Computed values

| crystal | space group | theory | volume per atom [Å³/atom] |
|---|---|---|---|
| Ba1 Fe1 O6 Os1 | P-31m | PET-OMat-S (machine-learned potential) | 15 |